{"formula": "dissociative (e,2e) ionization of gas-phase BF2(OH2) to H2O⁺ and neutral BF2", "xc": "CCSD(T)//ωB97X-D3(BJ)", "remark": "not checked against measurements", "0 K thermochemical limit for the reaction [eV]": 12.72}
{"formula": "hydrogen-passivated Si0.5Ge0.5(100)-2×1 surface (one H on each dimer atom)", "case": "Cl atom (bonded to Si of the surface) of reacted GeCl4 (split into Cl3Ge (on Ge) and Cl (on Si)), adsorption density 0.82 nm⁻²", "xc": "PBEsol ΔSCF on r2SCAN+rVV10 geometries", "remark": "its lab check passed, but had no case like this; one random arrangement of the alloy; other products may be lower", "binding energy E_b of the chlorine 2p3/2 level with respect to the vacuum level of the surface without adsorbates (calibrated to one measured line) [eV]": 203.77}